{"compound": "MoRhCo2", "space_group": "P3m1", "system": "(11-20) surface, 8.0 Å film", "method": "DFT-HSE06", "remark": "doubtful: it includes the strain energy of another functional's geometry", "surface energy γ [J/m^2]": 2.29}
{"compound": "Cu3Au-type NbIr₃", "system": "tungsten atom occupying a niobium lattice site, 1 in 8", "method": "LAK", "density of states within about 0.4 eV of the Fermi energy [states/eV per atom]": 0.342}
{"compound": "ordered WS₁.₅Se₀.₅", "space_group": "Pc", "system": "sheet, 1 layer", "method": "revTPSS", "remark": "doubtful", "CBM depth below vacuum [eV]": 3.54}
{"compound": "Zr₄CN₃", "space_group": "P4/mmm", "method": "r2SCAN+D3(BJ)", "density of states within about 0.2 eV of the Fermi energy [states/eV per atom]": 0.289}